Computed values

One triplet O2 molecule in amorphous-phase MgSiO3 was studied in transition-state theory on r2SCAN+rVV10 (remark: not checked against measurements; a learned potential made the glass; the search can miss sites where the gas takes an electron or reacts; uncertain by an order of magnitude or more; a real film may be far more permeable; in some cells a lower path may be missing, or counted from a lower form of the glass, or the gas is partly an ion, which semilocal DFT favours), where its log10 of the permeation coefficient in mol/(m·s·Pa) (low-pressure limit, 25 °C, median of 5 cells) equals -60.7, its log10 of the permeation coefficient in mol/(m·s·Pa) (low-pressure limit, 200 °C, median of 5 cells) equals -44.1, its log10 of the permeation coefficient in mol/(m·s·Pa) (low-pressure limit, 400 °C, median of 5 cells) equals -35.5 and its log10 of the permeation coefficient in mol/(m·s·Pa) (low-pressure limit, 900 °C, median of 5 cells) equals -26.8.
Within RPBE, IrAl3 (P63/mmc) (Na3As-type structure, in tension along [2-1-10], other stresses relaxed) (remark: past the first instability in r2SCAN) is found to have a true stress at 5% tensile strain of 5.72 GPa, a true stress at 7.5% tensile strain of 9.31 GPa, a true stress at 10% tensile strain of 12.5 GPa, a true stress at 12.5% tensile strain of 15.0 GPa, a true stress at 15% tensile strain of 16.9 GPa and a true stress at 17.5% tensile strain of 17.8 GPa.
the reaction SiH3N(CH3)2* → N(CH3)2* + SiH3* on Si-terminated CoSi2(111) precovered with 3.4 (EtCp) per nm² (1.49 nm² cell) was studied in r2SCAN+rVV10//rev-vdW-DF2 (remark: the same calculation in rev-vdW-DF2 missed its lab check on clean surfaces' barriers; the layer has a lower arrangement that the search missed; it binds differently on the clean surface; the clean surface's cell may differ in width; the clean surface's value is doubtful), where its transition-state energy relative to that on the clean surface, both referenced to the gas phase equals 1.45 eV.
An interstitial platinum atom (Pt_i) in hexagonal GaN (charge +3, spin 1/2, about C1 symmetry, nucleus: N with 4 Ga at 1.96 to 2.03 Å and 1 Pt at 2.39 Å, 2.39 Å from the atom with the most spin) was studied in PBEsol on HSE06 geometries (remark: this charge is never the stable one), where its isotropic ¹⁴N hfcc equals 34.7 MHz, its dipolar hyperfine coupling T of ¹⁴N (A∥ = A_iso + 2T) equals 10.3 MHz and its spin-up minus spin-down electron count in the atom's Voronoi cell equals 0.205 electrons.
Within HSE06-D3(BJ)//r2SCAN+rVV10, the etch step (*N)3SiF + HF(g) + H2O(g) → (*N)2SiF2 + *NH + H2O(g) (HF breaking the Si-N back bond, with H2O as the proton's relay) on amorphous Si3N4 with NH2 and NH surface densities of 4.3 and 4.3 nm⁻² (at the Si that starts bonded to F at 1.61, N at 1.74, N at 1.74 and N at 1.75 Å, whose 1.74 Å bond breaks, 1.16 nm² cell) (remark: r2SCAN+rVV10 missed its lab check on barriers; a higher saddle may lie on the way; a lower path may exist; its edge-sharing tetrahedra may be unusually reactive; one patch of a glass that a learned potential made; one site of one small amorphous model; the surface is metastable, as it has a lower form) is found to have an activation energy from the adsorbed state of 2.33 eV.
the complex-formation equilibrium Ce(C2O4)(H2O)7⁺ + C2O4²⁻ = Ce(C2O4)2(H2O)4⁻ + 3 H2O in aqueous medium (ligand, in any protonation state: oxalate) was studied in r2SCAN-D4/SMD//B3LYP-D4 with no outer waters (remark: the same calculation in ωB97M-V/SMD missed its lab check; the method's mean absolute error on like measurements is 10.1 log units; Ce's f orbital was held fixed, which can move it by several kJ/mol), where its log₁₀ K_bind (25 °C) equals 10.1.
Within r²SCAN, HfN (Fm-3m) (in shear on (110) along [1-10], other stresses relaxed) (remark: past the first instability in r2SCAN) is found to have a Cauchy shear stress at 10.5% shear strain of 23.6 GPa, a Cauchy shear stress at 14% shear strain of 27.0 GPa, a Cauchy shear stress at 16.2% shear strain of 27.3 GPa, a Cauchy shear stress at 17.5% shear strain of 27.2 GPa, a Cauchy shear stress at 19.2% shear strain of 26.6 GPa and a Cauchy shear stress at 21% shear strain of 26.0 GPa.
Within HSE, F on O's site next to Ge on Al's site in alpha-Al2O3 (R-3c) (charge -1, spin 1/2, about C1 symmetry, nucleus: O with 3 Al at 1.79 to 1.88 Å, 2.65 Å from the atom with the most spin) (remark: this charge is never the stable one) is found to have a ¹⁷O principal hyperfine coupling constant (smallest in magnitude) of -32.7 MHz, a ¹⁷O A-tensor eigenvalue of intermediate magnitude of -32.7 MHz, an oxygen-17 hyperfine interaction tensor eigenvalue farthest from zero of -47.3 MHz and a core correction A1c to the ¹⁷O Fermi-contact hyperfine coupling of 3.25 MHz.
The reaction Ca-O + NH3 → Ca-NH2 + H-O of one molecule with one Ca-O bond in amorphous-phase CaMgSi2O6 (at one 2.31 Å bond picked for a low transition state and for a low product, with the attacked Ca bonded to 6 O, and the leaving O to 1 Si and 2 Ca at angles of 108° and 132° to the bond) was studied in r2SCAN on r2SCAN+rVV10 geometries (remark: barely checked against measurements; a learned potential made the glass; other bonds change too; probably about 0.2 eV too low, to judge by coupled cluster on molecules; the search is unsure in glasses with a metal; includes the molecule's move from another atom, where it may react more easily; the attacked bond doesn't fully break), where its reaction barrier measured from the molecule's most stable state beside the bond equals 1.09 eV.
Within detailed balance with unit sticking on optB88-vdW//rev-vdW-DF2, Si2Cl6 on (131)-oriented C54 TiSi2 with a mixed Si/Ti terminating layer (crystal axes chosen so that a < b < c) (remark: the same calculation in rev-vdW-DF2 missed its lab check on binding energies) is found to have a log10 k_des (s⁻¹) at 200 °C of 4.0, a log10 k_des (s⁻¹) at 300 °C of 6.2 and a log10 k_des (s⁻¹) at 400 °C of 7.7.
The etch step (*Si)3SiCl + H(g) → (*Si)2SiHCl + *Si• (H• breaking the Si-Si back bond) on Cl-terminated Si(111) with one Cl per top-layer Si atom (1.15 nm² cell) was studied in transition-state theory on RPBE//r2SCAN+rVV10 (remark: r2SCAN+rVV10 missed its lab check on barriers; semilocal DFT tends to lower or remove radicals' barriers; the saddle may be that of another motion), where its lg(r/s⁻¹) per free surface site at 25 °C, starting from the gas at a pressure of 1 Torr equals -3.7, its lg(r/s⁻¹) per free surface site at 250 °C, starting from the gas at a pressure of 1 Torr equals 0.0 and its lg(r/s⁻¹) per free surface site at 600 °C, starting from the gas at a pressure of 1 Torr equals 2.1.
One impact of a neutral 50 eV Ar atom on bare Mo(110) surface (incident at 75° from the normal, on a line that passes 1.83 Å from Mo at the top and 1.43 Å from Mo at the top, slab at 0 K, depths below the host's highest atom, negative above it) was studied in r2SCAN molecular dynamics (remark: one trajectory, not a mean), where its kinetic energy of the impinging particle at a simulation time of 26 fs equals 49.79 eV, its kinetic energy of the impinging particle at a simulation time of 30.2 fs equals 49.69 eV, its kinetic energy of the impinging particle at a simulation time of 63.9 fs equals 47.41 eV, its kinetic energy of the impinging particle at a simulation time of 76.9 fs equals 45.68 eV, its kinetic energy of the impinging particle at a simulation time of 89.9 fs equals 47.08 eV and its kinetic energy of the impinging particle at a simulation time of 119.9 fs equals 48.49 eV.